First-principles data

At the r2SCAN-L level, Nb2Ti2BiSb (I4mm) shows a formation energy of -0.11 eV per atom.
According to DFT (LDA), Ca1 Ge1 In2 O6 (R-3) (remark: doubtful: it includes the strain energy of another functional's geometry) has a formation energy of -2.19 eV per atom.
According to DFT (LDA), Ru2NiAl3 (P4/mmm) has a formation energy of -0.67 eV per atom.
At the DFT (PBEsol) level, Ba7 In3 O2 (Cmmm) shows a formation energy of -1.14 eV per atom.
At the DFT (PBEsol) level, Al3 S2 (R-3m) shows a formation energy of -0.44 eV per atom.
At the vdW-DF2 level, Cu6 Mn1 O8 (Fm-3m) (remark: doubtful: it includes the strain energy of another functional's geometry) shows a formation energy of -0.89 eV per atom.
At the MACE-MPA-0 (machine-learned potential) level, Hf5RhNi4 (P4/mmm) shows a formation energy of -0.52 eV per atom.
At the DFT (PBEsol) level, As1 Ga3 P1 Sb1 (P3m1) (ordered P3m1 structure with 25% unlike-atom pairs) shows a formation energy of -0.22 eV per atom.